{"formula": "K2Se3", "sg": "Cc, No. 9", "xc": "DFT (PBEsol)", "cell parameter a [Å]": 7.471, "b [Å]": 10.49, "lattice constant c [Å]": 7.451}
{"formula": "Al3B5As8", "sg": "Cm, No. 8", "case": "Si_B (site 1 of 5), x_Si = 20%", "xc": "DFT (r2SCAN)", "cell parameter a [Å]": 12.93, "b [Å]": 3.640, "lattice constant c [Å]": 12.42, "doped-site bond distance d_avg, averaged over the 4 nearest neighbours [Å]": 2.317, "per-atom volume change ΔV/V_0 [%]": 5.131}
{"formula": "Zr2CN", "sg": "R-3m, No. 166", "case": "B_C, x_B = 25%", "xc": "DFT (PBEsol)", "cell parameter a [Å]": 3.280, "lattice constant c [Å]": 16.06, "doped-site bond distance d_avg, averaged over the 6 nearest neighbours [Å]": 2.333, "per-atom volume change ΔV/V_0 [%]": 1.425}
{"formula": "SnGe2Si3N8", "sg": "Pm", "xc": "DFT (PBEsol)", "cell parameter a [Å]": 7.853, "b [Å]": 3.044, "lattice constant c [Å]": 8.007}
{"formula": "Co", "sg": "Fm-3m", "case": "Ru substituting for Co, 12.5% Ru", "xc": "DFT (PBE)", "cell parameter a [Å]": 3.572, "doped-site bond distance d_avg, averaged over the 12 nearest neighbours [Å]": 2.526}
{"formula": "ordered In0.5Al0.5Sb0.25P0.25As0.5", "sg": "Pm, No. 6", "case": "Mg_In (next to 1 As, 1 P and 2 Sb), x_Mg = 12.5%", "xc": "DFT (r2SCAN)", "cell parameter a [Å]": 6.000, "b [Å]": 4.102, "lattice constant c [Å]": 8.469, "doped-site bond distance d_avg, averaged over the 4 nearest neighbours [Å]": 2.672, "per-atom volume change ΔV/V_0 [%]": -0.788}
{"formula": "PbCdSSe", "sg": "R3m", "xc": "r²SCAN+rVV10", "cell parameter a [Å]": 4.018, "lattice constant c [Å]": 20.97}
{"formula": "SnGeS2Se2", "sg": "Pm", "xc": "PBE+D3(BJ)", "cell parameter a [Å]": 5.872, "b [Å]": 3.633, "lattice constant c [Å]": 6.309}